At the r²SCAN level, Co→Al substitution (Co in place of Al) at the Σ3 (112)[1$\bar{1}$0] symmetric tilt GB in CsCl-structure NiAl (substituting on the most open Al site, one solute atom per 0.80 nm²) (remark: not checked against measurements; may not be fully relaxed) shows a bulk-to-segregation-site energy difference for the solute, substitutional in bulk NiAl as reference (negative = exothermic segregation) of 0.15 eV.